## neutral As atom interacting with a neutral Os atom in vacuum, energies in the center-of-mass system, collision at zero impact parameter, lowest state found
scalar-relativistic CCSD(T) results
remark: not checked against measurements; lacks spin-orbit coupling, which matters here
apsis of the collision at 1 eV: 1.760 Å
apsis of the collision at 3 eV: 1.700 Å
apsis of the collision at 10 eV: 1.573 Å
apsis of the collision at 30 eV: 1.393 Å
apsis of the collision at 100 eV: 1.143 Å
apsis of the collision at 300 eV: 0.907 Å

## otherwise clean Si(001)-2×1 with rebonded SB steps, reaction CH3* + H* → CH4(g) (recombinative desorption) at the two atoms of the upper terrace's last dimer (Si-CH3 and Ge-H), 4.73 nm² cell
transition-state theory on RPBE//r²SCAN+rVV10 results
remark: r2SCAN+rVV10 missed its lab check on barriers; a structure isn't fully relaxed; the steps were kept buckled, though a level form with spins is lower in some methods
log10(k/s⁻¹) at 400 °C: -3.4
log10(k/s⁻¹) at 600 °C: 0.5
log10(k/s⁻¹) at 800 °C: 3.0
log10(k/s⁻¹) at 1000 °C: 4.6